* freestanding anatase-phase (I41/amd) TiO2 nanosheet with (112) faces and 6 cation layers, 1 substitutional (NH)_O per 29 Å² of each surface: r2SCAN on r2SCAN+rVV10 geometries (remark: not checked against measurements; these methods wrongly put other TiO2 phases below rutile) energy relative to the bulk rutile (P42/mnm) phase and free NH3 and H2O at 0 K 444.8 meV per cation, bulk transformation energy from rutile (P42/mnm) to the polymorph from which the slab was cut -42.5 meV per cation